{"compound": "B2 Ba1 O6 Pb1", "space_group": "R-3, no. 148", "method": "DFT-HSE06", "calculated min. direct gap [eV]": 4.230}
{"compound": "Mg2CdZnO4", "space_group": "P-4m2", "system": "-0.5% uniaxial strain along [001]", "method": "DFT (LDA)", "calculated min. direct gap [eV]": 1.334}
{"compound": "Ag1 Cl6 Cs2 Rh1", "space_group": "P-3m1, no. 164", "system": "+2% biaxial strain in (10-10), no Poisson relaxation", "method": "DD-RSH-CAM+SOC", "calculated min. direct gap [eV]": 5.397}
{"compound": "Hf1 Mo2 O8", "space_group": "P-3m1, no. 164", "system": "-3.6% (0001) biaxial strain", "method": "rVV10", "calculated min. direct gap [eV]": 3.248}